According to r2SCAN+rVV10, Ca3As2P (space group P-62m) has a hole effective mass in the ab plane of 0.63 m_0 and a hole eff. mass (c direction) of 0.38 m_0.
According to r2SCAN+rVV10, FeOCl-type zirconium chloronitride has a m_h* along a of 0.38 m_0, a m_h* (∥ b) of 0.77 m_0 and a hole eff. mass (c direction) of 46 m_0.
At the r2SCAN meta-GGA level, Cu4I2BrCl (space group I-42m) shows a hole effective mass in the ab plane of 1.2 m_0 and a hole eff. mass (c direction) of 1.3 m_0.
At the r2SCAN+rVV10 level, tetragonal Cu₂MgBr₄ (space group I-42m, #121) shows a hole effective mass in the ab plane of 2.2 m_0 and a hole eff. mass (c direction) of 6.1 m_0.
At the r2SCAN meta-GGA level, tetragonal Be₂TeS (space group I-42d, #122) shows a hole effective mass in the ab plane of 0.99 m_0 and a hole eff. mass (c direction) of 0.63 m_0.
At the r2SCAN meta-GGA level, rhombohedral GaAlO₃ (space group R32, #155) shows a hole effective mass in the ab plane of 2.6 m_0 and a hole eff. mass (c direction) of 2.9 m_0.
At the r2SCAN+rVV10 level, orthorhombic PtHI (space group Ama2, #40) shows a m_h* along a of 0.51 m_0, a m_h* (∥ b) of 0.64 m_0 and a hole eff. mass (c direction) of 2.9 m_0.
According to r2SCAN meta-GGA, LiBiZnO4 (space group Imma) has a m_h* along a of 0.74 m_0, a hole eff. mass (c direction) of 14 m_0 and a m_h* (∥ b) of 20 m_0.
At the r2SCAN+rVV10 level, Bi2Te2Se (space group P21/m) shows a hole band mass in a direction inclined at 2° to [100] of 0.57 m_0, a m_h* (∥ b) of 0.68 m_0 and a m* of holes at 2° from the normal to (001) of 0.87 m_0.
According to r2SCAN meta-GGA, tetragonal ScIn₃F₆ (space group I4/m, #87) has a hole effective mass in the ab plane of 2.4 m_0 and a hole eff. mass (c direction) of 2.6 m_0.
At the r2SCAN meta-GGA level, tetragonal Ba₂CdS₂F₂ (space group P-4m2, #115) shows a hole effective mass in the ab plane of 1.1 m_0.
At the r2SCAN+U level, orthorhombic Li₄AgCrCl₈ (space group Cmmm, #65) shows a hole eff. mass (c direction) of 0.96 m_0, a m_h* along a of 4.9 m_0 and a m_h* (∥ b) of 18 m_0.
According to r2SCAN+rVV10, K2CaUS4 (space group P2/m) has a m_h* (∥ b) of 0.70 m_0 and a m_h* at 18° from [101] of 32 m_0.
According to r2SCAN meta-GGA, tetragonal K₃SeBrF₆ (space group P4/mbm, #127) has a hole effective mass in the ab plane of 29 m_0 and a hole eff. mass (c direction) of 6.5 m_0.
At the r2SCAN meta-GGA level, monoclinic K₂(H₃PO₄)(SeO₄) (space group Pc, #7) shows a hole effective mass at 15° from the normal to the bc plane of 3.3 m_0 and a m_h* (15° from c) of 5.9 m_0.
At the r2SCAN+rVV10 level, orthorhombic RbMgAuTe₂ (space group Cmme, #67) shows a m_h* (∥ b) of 0.69 m_0, a hole eff. mass (c direction) of 1.1 m_0 and a m_h* along a of 2.5 m_0.